r²SCAN+rVV10 gives a single antimony atom on the (0001) face of ruthenium a shortest distance to an Ru atom at the most stable adsorption site of 2.63 Å, a height h at the preferred adsorption site, above the top atom of the clean surface of 2.08 Å, a Bader charge in the ground-state adsorption site of 0.18 e, an adatom spin moment magnitude (Hirshfeld) at the preferred adsorption site of 0.00 μB and a relative energy of the hcp site with respect to the fcc site of -0.061 eV.